Calculated properties

rhombohedral P4 Sb1 Y5 (space group R$\bar{3}$m, rhombohedral), -4.5% biaxial strain parallel to (10$\bar{1}$0), zero out-of-plane strain by v2-sregTM -> DOS within ~0.2 eV of E$_F$ 0.157 states/eV per atom
orthorhombic Co1 Ga4 Pt1 Sc2 (space group Amm2, orthorhombic) by AM05 -> DOS within ~0.2 eV of E$_F$ 0.613 states/eV per atom
monoclinic N2 O8 Sr2 Zn1 (space group C2/m, monoclinic) by hybrid DFT (HSE06) -> calculated energy band gap 5.00 eV
trigonal C2 Mg2 Ta1 Ti3 (space group P3m1, trigonal) by DFT (PBEsol) -> V/N 15.2 Å^3/atom